Calculated properties

According to DD-PBE0 on HSE06 geometries, a complex of oxygen in an interstitial position and a carbon atom occupying a silicon lattice site (O$_\text{i}$–C$_\text{Si}$) in beta-silicon nitride (charge -1, spin 1/2, about C1 symmetry, nucleus: N with 3 Si at 1.74 Å, 2.77 Å from the atom with the most spin) (remark: this charge is never the stable one) has an a$_{iso}$(¹⁴N) of 4.44 MHz, an axial part b of the ¹⁴N hyperfine interaction (A∥ = a$_{iso}$ + 2b) of 3.07 MHz, a ¹⁴N quadrupole coupling constant e²qQ/h of -2.08 MHz and an atomic spin population (Voronoi partitioning) of 0.051 electrons.